{"formula": "near-interfacial H_i defect in the SiO₂-on-Si(001) structure (model #2)", "case": "1.1 Å into Si, measured from interface 1, 2 Si bonds (q = +1), 1 Si bonds (q = -1)", "xc": "HISS", "remark": "one site in one model; a metastable level in HSE06; includes a wider rearrangement of the stack; the same calculation in HSE06 missed its lab check", "thermodynamic charge-state transition energy (+1/0) from the top of the silicon valence band [eV]": 1.07}
{"formula": "vacuum-separated Hf₀.₅Zr₀.₅O₂ (001) slab containing 6 cation planes and constructed from the non-centrosymmetric orthorhombic structure (space group Pca2_1)", "case": "polarization parallel to c, Hf and Zr on alternate planes, -3% in-plane biaxial strain, 1 × (OH⁻ added at the polarization's positive face, H⁺ added at its negative face) per 25 Å² cell", "xc": "r²SCAN+rVV10", "remark": "not checked against measurements; rough, as the bare film leaves this phase", "ΔE_rxn per pair of charges added to the faces (clean-slab reference, H₂O consumed, exothermic if negative) [eV]": -0.463}
{"formula": "amorphous InGaO_x (In/Ga = 2/1)", "case": "O atom (bonded to 2 In and 1 Ga; 3.45 Å from the defect) at two interstitial H from a split H2 (charge 0; as one H on metal and a hydroxyl; the metals nearest to either H are In at 1.7 Å, Ga at 2.5 Å, In at 2.7 Å, In at 2.8 Å and In at 3.0 Å)", "xc": "HSE06 on r²SCAN geometries", "remark": "such values missed their lab check; a learned potential made the glass", "¹⁷O quadrupolar coupling constant C_Q [MHz]": 5.11}
{"formula": "aqueous hydrolytic cleavage of the B-O linkage of the anion [BF₃-OSiH₃]⁻ (model of BSG)", "case": "3 further explicit waters, in pure water, an alternative to the lowest path found, dissociative path", "xc": "PBE0-D3(BJ)/SMD//B3LYP-D4", "remark": "this method missed its lab check; rough, as a constrained structure stands in for a saddle", "ΔG‡(25 °C, largest rise from reactants or any earlier minimum) [kJ/mol]": 162.1}